We ran r2SCAN+rVV10 on the aluminum niobium molybdenum oxide AlNbMoO₇ (P2₁/c, no. 14) (without spin polarization) and found that its calculated VBM–CBM gap is 1.89 eV.